Q: What does GW (G₀W₀@PBE) give for ordered AlTe0.25S0.25Se0.5 (P3m1)?
A: The calculated bandgap energy is 1.42 eV.

Q: What does PET-OMat-S+D3(BJ) (machine-learned potential) give for Mo4S7Se (Cm)?
A: The bulk elastic modulus is 57 GPa.

Q: What does PBEsol give for a (10-10) film of ZnTe (about 11 Å thick, with S for the outermost Te)?
A: The IP is 5.43 eV.

Q: What does PBEsol give for La4Pt4BiSb3 (P-43m)?
A: The transverse wave speed cT in a polycrystalline solid is 1.823 km s⁻¹ and the Debye temperature (elastic) is 205.5 K.

Q: What does PET-OMat-S (machine-learned potential) give for Fe2Co3PtNi2 (Fmm2)?
A: The bulk elastic modulus is 121 GPa.

Task: estimate the r²SCAN+D3(BJ) result for a 2D form of 1T-SnSSe (4-layer stack).
Answer: calculated Eg (direct) 1.111 eV

Q: What does PBE+D3(BJ) give for a 2D form of tin(II) oxide (Pmn21) (3-layer stack)?
A: The calculated Eg (direct) is 2.106 eV.
Measurements on bulk SnO (P4/nmm) find a smallest direct gap of 2.27 eV.

Q: What does r²SCAN+rVV10 give for Pb substituting for Sb in ScGe2SbTe5 (P3m1) (1 in 4) (remark: doubtful: it includes the strain energy of another functional's geometry)?
A: The substitution energy E_sub is -0.58 eV.

Q: What does LDA give for a neutral Ca monovacancy (V_Ca) in SrCaGe (Pnma) (24-atom cell, chemical potentials of the pure elements) (remark: doubtful: it includes the strain energy of another functional's geometry)?
A: The defect formation energy is 2.73 eV.

Task: estimate the LDA result for a (110) slab of fcc elemental tin (t_film = 3.4 Å).
Answer: work function Φ 4.14 eV
Measurements on Sn (I41/amd) find a work function of 4.4 eV (clean surface in vacuum).

Task: estimate the PBEsol result for the (100) surface of CuCrF4 (Cmmm) (6.8 Å film) (remark: doubtful).
Answer: EA 5.70 eV

Q: What does PBE give for a substitutional W impurity at the Ta site (W_Ta) in TaNb2N3 (P-6m2) (1 of 4 replaced)?
A: The DOS near EF (about ±0.4 eV) is 0.096 states/eV per atom.

Task: estimate the PBE result for YCo4Si (P-6m2).
Answer: a-axis lattice constant 5.052 Å and unit cell dimension c 3.720 Å

Task: estimate the PBEsol result for a neutral Ge monovacancy (V_Ge) (site 1 of 8) in Ge4Si3 (R3m) (supercell of 42 atoms).
Answer: mean outward relaxation of the nearest neighbours around the defect -0.606 Å and maximum host-atom displacement 1.974 Å

Q: What does PET-OMAD-S (machine-learned potential) give for a neutral Pt vacancy (site 3 of 3) in Pt3S2Se4 (P3m1) (36-atom cell, from the pure elements) (remark: doubtful: it includes the strain energy of another functional's geometry)?
A: The defect formation energy is 3.56 eV.

Task: estimate the PBEsol result for a (001) slab of ordered Mg0.8Zn0.2O (Immm) (t_film = 14.9 Å).
Answer: calculated bandgap energy 1.86 eV